Computed values

With r2SCAN with HSE06 band edges, we obtain for W in contact with diamond(110) (remark: this method failed its lab check) an electron barrier of 4.26 eV and a hole barrier of 1.04 eV. Calculations on AgInSe2(101) covered by Cu3Sn(100) with r2SCAN+rVV10 with HSE06 band edges (remark: this method failed a lab check: a barrier's change between two metals on one substrate) yield an electron barrier of -0.18 eV and a hole barrier of 1.06 eV.